Simulation summary

r2SCAN predicts that Ni3RuAl4 (space group P4/mmm, no. 123) has an average Bader volume per Ni atom of 17.4 Å³, an average Bader volume per Ru atom of 22.4 Å³ and an average Bader volume per Al atom of 5.7 Å³.

r2SCAN predicts that Ca2SiS4 (space group Ama2, no. 40) has a compression modulus of 42 GPa.

r2SCAN gives SrNiPdSb2 (space group P4/nmm, no. 129) an average Bader volume per Sr atom of 19.2 Å³, an average Bader volume per Ni atom of 16.5 Å³, an average Bader volume per Pd atom of 22.8 Å³ and an average Bader volume per Sb atom of 26.3 Å³.

r2SCAN gives YSc4Cu5 (space group P4/mmm) an Im ε_inter at ħω = 3 eV of 7.4 and an Im ε_inter at ħω = 5 eV of 8.0.